fcc iridium (111) junction containing 12.1 boron atoms per square nanometre at the interface, written from bottom to top, close-packed rows parallel, upper lead a twin of the lower by PBEsol + Landauer transport (remark: the same calculation in r2SCAN missed its lab check on sharp joins of pure metals; an idealized interface) → resistance–area product (RA) 0.853 fΩ m², average electron reflection coefficient 62.0 %, ballistic Landauer conductance per unit area 0.7271 ×10¹⁵ S/m²
CH3NH2 on the silicon-terminated (021) surface of C49-phase TiSi2 (lattice parameters a < c < b) by detailed balance with unit sticking on RPBE//rev-vdW-DF2 (remark: the same calculation in rev-vdW-DF2 missed its lab check on binding energies) → log10 of the rate constant for desorption in s⁻¹ at 200 °C 11.8, log10 of the rate constant for desorption in s⁻¹ at 300 °C 12.5, log10 of the rate constant for desorption in s⁻¹ at 400 °C 13.0
isolated He⁰–As⁰ atom pair, head-on impact, CM-frame energies, lowest electronic state obtained by scalar-relativistic PBE0 (remark: not checked against measurements) → closest-approach distance at 1 eV 1.984 Å, closest-approach distance at 3 eV 1.451 Å, closest-approach distance at 10 eV 1.069 Å, closest-approach distance at 30 eV 0.828 Å, closest-approach distance at 100 eV 0.590 Å, closest-approach distance at 300 eV 0.3882 Å
dissociative ionization of gaseous GaCl3(PH3) by electron impact to give GaCl3 + PH3⁺ + 2 e⁻ by r2SCAN-D4//ωB97X-D3(BJ) (remark: not checked against measurements) → thermochemical threshold at 0 K 10.40 eV
interstitial O in a stack of orthorhombic Hf0.5Zr0.5O2 between W(001) electrodes with 6.0 more O per nm², 1.9 Å from the electrode's outer plane at interface 1, 7.5×10¹³ per cm² by HSE06 (remark: one site in one model; the defect moves or rebonds away from this site) → electron transfer to the electrode from the defect (QTAIM/Bader), number of electrons -1.06, atoms-in-molecules (AIM) net charge on the oxygen atom -1.30 e
α-quartz SiO2 [P3221], Mg on Si's site, net spin 1 μB at charge -1 and 0 μB at charge -2 by HISS (remark: this method missed its lab check) → (-/2-) defect level above the top of the valence band 3.70 eV, (-/2-) defect level below the bottom of the conduction band 5.27 eV
Si dangling bond backed by two C and one N near the nitrided SiO2/4H-SiC(11-20) interface, 0.6 Å into the 4H-SiC from interface 1, total charge 0, reaction: Si• + HCl → Si-Cl + H by r2SCAN+rVV10 (remark: one path at one site in one model; the start is hardly a minimum; the reactants have a lower arrangement; not checked against measurements) → barrier for the forward reaction 0.00 eV
free-standing single layer of 1T-HfS2 with one adsorbed nitrogen atom by r2SCAN+rVV10 (remark: a further charge may be stable) → stable defect charge q (E_F = midgap) 0.00 e
β-Si3N4 [No. 176], Ag incorporated on the Si sublattice (Ag_Si), lowest formation energy configuration for each q by DD-r2SCAN (remark: the supercell may bias an open shell's anisotropy; not checked against measurements) → lowest eigenvalue of the elastic dipole tensor in charge state -2, with the Fermi level at the VBM (positive for lattice expansion) 16.1 eV, intermediate principal value of the elastic dipole tensor (positive = expansive) for charge state -2, Fermi level at the VBM 28.6 eV, P_max(q = -2, E_F = E_VBM), largest eigenvalue of the elastic dipole tensor (positive = expansion) 28.9 eV
clean (0001) facet of Ru, reaction Hf(NMe2)4 → C8H23HfN4* + H* (by C-H scission; Hf(NMe2)4 = tetrakis(dimethylamido)hafnium) at a full inhibitor layer of benzenethiol (bound by PhSH → C6H5* + S* + ½ H2; 1.9 per nm²), less one molecule per cell,, supercell area of 1.57 nm² by r2SCAN+rVV10 → atoms-in-molecules (AIM) charge of the reacting Ru atom at the transition state 0.10 e, atoms-in-molecules (AIM) charge of the reacting C atom at the transition state 0.18 e, atoms-in-molecules (AIM) charge of the reacting H atom at the transition state -0.05 e
gaseous Fe(CO)(NO), name: carbonyl(nitrosyl)iron by ωB97M-V without VV10//ωB97X-D3(BJ) (remark: spin-contaminated) → permanent dipole moment (PDM) 3.49 D
a free-standing (101) film of 6 cation layers cut from tetragonal (P42/nmc) HfO2, indexed on a 3.6 × 3.6 × 5.2 Å cell, bare, doped with 1 Si for Hf per 45 Å² cell, dopants in the outermost cation layer by PBEsol on r2SCAN+rVV10 geometries (remark: not checked against measurements; the doped film is only metastable) → ΔE_sol (reactant α-cristobalite, product m-HfO2) 0.612 eV per Si, dopant-induced shift in the vacuum-level step ΔE_vac (dopant side minus far side) 0.13 eV
the reaction SiClN(CH3)2* → N(CH3)2* + SiCl* on Sc/Si-terminated ScSi(010) (axes c < a < b) by harmonic transition-state theory on RPBE//rev-vdW-DF2 (remark: a bond is so stretched that an adsorbate may be little more than its pieces; a reactant or product has no intact minimum; further bonds break past the saddle) → log10 of the backward rate constant in site⁻¹ s⁻¹ at 300 °C and unit coverages -0.1
amorphous Al2SiO5, one H2 molecule by r2SCAN on r2SCAN+rVV10 geometries (remark: not checked against measurements; a learned potential made the glass; in some cells counted from a lower form of the glass) → energy barrier for diffusion along the easiest path through the glass (highest point minus lowest-energy site, median of 5 supercells) 1.29 eV
InGaZnO4 [No. 10], O self-interstitial (O_i), Ga and Zn ordered in rows, charge +1, spin 1/2, about Cs symmetry, nucleus: Ga with 5 O at 1.87 to 2.04 Å, 2.04 Å from the atom with the most spin by PBEsol on HSE06 geometries (remark: the state is in doubt) → nuclear quadrupole coupling constant (NQCC) of gallium-69 3.69 MHz, spin density integrated over the atom's Voronoi cell -0.001 electrons
Ta2Be [No. 140] by r²SCAN (remark: not checked against measurements) → dimensionless electron–phonon coupling λ_el-ph 0.493, transport electron-phonon coupling constant λ_tr along a 0.524, λ_tr along the c axis 0.490, ω_log 15.8 meV
loss of SH⁺ from gaseous SeCl(SH)⁺ to leave neutral SeCl by ωB97M-V//ωB97X-D3(BJ) (remark: not checked against measurements) → D(0 K) 3.80 eV
single Mo atom adsorbed at the B step edge (triangular microfacet) of Cu(111) by RPBE (remark: the same calculation in r2SCAN+rVV10 missed its lab check on barriers; the adatom is metastable, as it's lower once it enters or rearranges the surface) → energy barrier for hops parallel to the step, at its lower edge 0.209 eV, energy barrier for an adatom at the upper step edge to hop down to the lower terrace 0.531 eV, Ehrlich–Schwöbel barrier via hopping (saddle-point energy at the step minus that on the terrace) 0.515 eV, step-down diffusion barrier via atomic exchange, relative to the upper-edge site 0.097 eV, saddle-point energy for step descent by exchange relative to the terrace-diffusion saddle point 0.080 eV
gaseous HfCl3(OAc), name: (acetato)trichlorohafnium by r2SCAN-D4//ωB97X-D3(BJ) (remark: not checked against measurements) → IE_v 10.58 eV, IP_ad 10.12 eV, vertical electron affinity EA_v 0.53 eV, EA_ad 0.83 eV, anion vertical electron detachment energy (VEDE) 2.37 eV
an isolated pair of neutral Fe and Y atoms, lowest electronic state found, positive if the Y end is positive by scalar-relativistic r2SCAN → μ at 2 Å separation 2.67 D
surface reaction CH2N_ads → HCN_ads + H_ads on CoAl(110), Al/Co termination by r2SCAN+rVV10//rev-vdW-DF2 (remark: not checked against measurements; the slab's lower magnetic state isn't used) → reaction energy E_rxn, non-interacting separate adsorbates -0.55 eV
dissociation step *CCC → *C2 + *C on the (111) facet of Rh by rev-vdW-DF2 (remark: this method missed its lab check; the barrier may be too low, as DFT didn't follow the whole path) → energy barrier for the surface reaction from the adsorbed initial state 1.17 eV
a-Al2O3 with a surface OH coverage of 7.2 per nm², reaction SiH3Me → SiH2Me* + H* (SiH3Me = methylsilane), A = 1.11 nm², P = 10 Pa by transition-state theory on HSE06-D3(BJ)//r2SCAN+rVV10 (remark: r2SCAN+rVV10 missed its lab check on sticking probabilities; includes a surface proton's move; one patch of a glass that a learned potential made; the product can fall back, so it assumes a further step that takes 1 s; the slab has a lower form; with estimated vibrations) → log10 of the net rate per site in s⁻¹ at 150 °C, for this reaction in the absence of competing ones -18.4, log10 of the net rate per site in s⁻¹ at 250 °C, for this reaction in the absence of competing ones -17.6, log10 of the net rate per site in s⁻¹ at 350 °C, for this reaction in the absence of competing ones -17.1, log10 of the net rate per site in s⁻¹ at 450 °C, for this reaction in the absence of competing ones -16.7
GaAs [No. 216], substitutional Ca on the Ga site at the (111) extrinsic stacking fault, net charge -1 e by HSE06 on r2SCAN geometries (VASP) (remark: not checked against measurements; uncertain by about 0.005 eV from the potential step across the fault) → dopant segregation energy at the site closest to the fault plane, taken from the side of the polar fault with the lower dopant energy, negative values meaning segregation is favored -0.097 eV, dopant segregation energy at the most favorable site near the fault, taken from the side of the polar fault with the lower dopant energy, negative values meaning segregation is favored -0.101 eV